Simulation summary

Formula; Symmetry; System; Method; Computed band gap [eV]; lab value
hexagonal La3CuSnSe7; P63, No. 173; -; r2SCAN+D3(BJ)-ATM; 1.60; -
rhombohedral Pb3Sn2SeTe4; R-3m, No. 166; -0.8% biaxial strain parallel to (11-20); hybrid DFT (HSE06); 0.59; -
monoclinic ordered Sr0.5Ca0.5LaPt4; C2/m, No. 12; -; DFT-PBEsol; 0.00; -
triclinic InPSSe3; P1, No. 1; -; hybrid DFT (HSE06); 2.71; -
HfSn3S7Se; P3m1; -; DFT (LDA); 0.64; -
SrNiAuCd; R3m; +4.5% biaxial strain in the (11-20) plane; hybrid DFT (HSE06); 0.00; -
wurtzite BeTe; P63mc, No. 186; at a pressure of 2 GPa; hybrid DFT (HSE06); 2.83; BeTe (F-43m) at ambient pressure: band gap 2.8 eV
hexagonal MoN2; P-6m2, No. 187; -1% biaxial strain parallel to (0001); B1WC; 1.92; -
B2Se3; Cmc21; -; DFT (r2SCAN); 2.12; -
hexagonal InBr2I; P63/mmc, No. 194; -; HISS; 2.50; -
tetragonal ScGe2NbO8; I-4, No. 82; -; DFT (LDA); 2.91; -
YCoAl5; P4/mmm; +3% uniaxial strain along [100]; hybrid DFT (HSE06); 0.00; -